formula  space group  theory  result
Y6Mg23Ga  Fm-3m  DFT (r2SCAN)  interband ε2 (3 eV) 8.1; interband ε2 (5 eV) 3.0
CsCl-type LaAg  -  DFT (r2SCAN)  interband ε2 (0.5 eV) 28; interband ε2 (0.75 eV) 26; interband ε2 (1 eV) 21; interband ε2 (1.25 eV) 18; interband ε2 (1.5 eV) 15; interband ε2 (2 eV) 12
La2MgCu3Zn4  P-4m2  DFT (r2SCAN)  interband ε2 (3 eV) 7.0; interband ε2 (5 eV) 4.8
Au₃In₂Bi  Cmcm  DFT (r2SCAN)  interband ε2 (3 eV) 8.2; interband ε2 (5 eV) 4.2
Ti2NbAlB8  P6/mmm  DFT (r2SCAN)  interband ε2 (3 eV) 13; interband ε2 (5 eV) 9.5
Fe₂AlB₂  P4/mbm  DFT (r2SCAN)  interband ε2 (0.5 eV) 21; interband ε2 (0.75 eV) 20; interband ε2 (1 eV) 21; interband ε2 (1.25 eV) 17; interband ε2 (1.5 eV) 21; interband ε2 (2 eV) 19
YScRu₄  F4̄3m  DFT (r2SCAN)  interband ε2 (3 eV) 12; interband ε2 (5 eV) 7.6
Hf₄Rh₂In₅  P2/m  DFT (r2SCAN)  interband ε2 (3 eV) 16; interband ε2 (5 eV) 12
SrNi₃In₂  P6/mmm  DFT (r2SCAN)  interband ε2 (0.5 eV) 49; interband ε2 (0.75 eV) 47; interband ε2 (1 eV) 51; interband ε2 (1.25 eV) 22; interband ε2 (1.5 eV) 15; interband ε2 (2 eV) 7.8
InBi  Fm3̄m  r²SCAN+rVV10  interband ε2 (3 eV) 5.9; interband ε2 (5 eV) 3.2
La₂YInO  P4/mmm  r²SCAN+rVV10  interband ε2 (3 eV) 8.9; interband ε2 (5 eV) 5.3
Zn₃Al₂  R3̄m  DFT (r2SCAN)  interband ε2 (0.5 eV) 104; interband ε2 (0.75 eV) 120; interband ε2 (1 eV) 74; interband ε2 (1.25 eV) 44; interband ε2 (1.5 eV) 28; interband ε2 (2 eV) 24
V4AlSiC2  P-6m2  DFT (r2SCAN)  interband ε2 (3 eV) 13; interband ε2 (5 eV) 15
Hf₁₀Ga₃Sb₃  P6̄2m  DFT (r2SCAN)  interband ε2 (3 eV) 12; interband ε2 (5 eV) 9.9
SrRh₂Ga₃  Cmcm  DFT (r2SCAN)  interband ε2 (0.5 eV) 71; interband ε2 (0.75 eV) 60; interband ε2 (1 eV) 39; interband ε2 (1.25 eV) 26; interband ε2 (1.5 eV) 17; interband ε2 (2 eV) 11
Ba₂Ag₅Ga₄  C2/m  DFT (r2SCAN)  interband ε2 (0.5 eV) 54; interband ε2 (0.75 eV) 45; interband ε2 (1 eV) 31; interband ε2 (1.25 eV) 23; interband ε2 (1.5 eV) 21; interband ε2 (2 eV) 18
ZrRh5Ga4  P4/mmm  DFT (r2SCAN)  interband ε2 (3 eV) 13; interband ε2 (5 eV) 7.7
La₅Y₃P₈  R3̄m  r²SCAN+rVV10  interband ε2 (0.5 eV) 7.4; interband ε2 (0.75 eV) 10; interband ε2 (1 eV) 9.8; interband ε2 (1.25 eV) 9.0; interband ε2 (1.5 eV) 8.7; interband ε2 (2 eV) 8.8
BaAg₂Ga₃  Cmcm  DFT (r2SCAN)  interband ε2 (0.5 eV) 40; interband ε2 (0.75 eV) 31; interband ε2 (1 eV) 46; interband ε2 (1.25 eV) 45; interband ε2 (1.5 eV) 34; interband ε2 (2 eV) 26
La₂CuIn  Fm3̄m  DFT (r2SCAN)  interband ε2 (0.5 eV) 39; interband ε2 (0.75 eV) 67; interband ε2 (1 eV) 35; interband ε2 (1.25 eV) 28; interband ε2 (1.5 eV) 25; interband ε2 (2 eV) 19
La₂Cu₄InSn₃  P4̄m2  DFT (r2SCAN)  interband ε2 (3 eV) 13; interband ε2 (5 eV) 8.6
Sc3Ag4Ge2Si2  Immm  DFT (r2SCAN)  interband ε2 (3 eV) 18; interband ε2 (5 eV) 8.2
Hf4AlSnN2  P-6m2  DFT (r2SCAN)  interband ε2 (0.5 eV) 44; interband ε2 (0.75 eV) 36; interband ε2 (1 eV) 27; interband ε2 (1.25 eV) 30; interband ε2 (1.5 eV) 22; interband ε2 (2 eV) 17
Pd₃Au₂Sn₂  R3̄m  DFT (r2SCAN)  interband ε2 (0.5 eV) 75; interband ε2 (0.75 eV) 37; interband ε2 (1 eV) 15; interband ε2 (1.25 eV) 9.8; interband ε2 (1.5 eV) 9.7; interband ε2 (2 eV) 13
CrZn₇  Fm3̄m  DFT (r2SCAN)  interband ε2 (0.5 eV) 104; interband ε2 (0.75 eV) 92; interband ε2 (1 eV) 83; interband ε2 (1.25 eV) 64; interband ε2 (1.5 eV) 49; interband ε2 (2 eV) 29
HfPd₈Sb₂  Immm  DFT (r2SCAN)  interband ε2 (0.5 eV) 71; interband ε2 (0.75 eV) 41; interband ε2 (1 eV) 36; interband ε2 (1.25 eV) 29; interband ε2 (1.5 eV) 29; interband ε2 (2 eV) 21
Y₄GeAs₂Se  P2/m  DFT (r2SCAN)  interband ε2 (3 eV) 8.9; interband ε2 (5 eV) 9.2
ZrOsP  Pnma  DFT (r2SCAN)  interband ε2 (0.5 eV) 21; interband ε2 (0.75 eV) 21; interband ε2 (1 eV) 10; interband ε2 (1.25 eV) 14; interband ε2 (1.5 eV) 23; interband ε2 (2 eV) 23
La₂In  Cmcm  DFT (r2SCAN)  interband ε2 (0.5 eV) 83; interband ε2 (0.75 eV) 62; interband ε2 (1 eV) 45; interband ε2 (1.25 eV) 31; interband ε2 (1.5 eV) 29; interband ε2 (2 eV) 25
Heusler Co₂HfSn  -  DFT (r2SCAN)  interband ε2 (0.5 eV) 7.7; interband ε2 (0.75 eV) 6.4; interband ε2 (1 eV) 6.5; interband ε2 (1.25 eV) 9.1; interband ε2 (1.5 eV) 9.4; interband ε2 (2 eV) 19
ScRu₂Si  P4/mmm  DFT (r2SCAN)  interband ε2 (0.5 eV) 32; interband ε2 (0.75 eV) 7.1; interband ε2 (1 eV) 3.5; interband ε2 (1.25 eV) 2.9; interband ε2 (1.5 eV) 9.8; interband ε2 (2 eV) 12
Ta₂V₃Co  R3̄m  DFT (r2SCAN)  interband ε2 (3 eV) 18; interband ε2 (5 eV) 13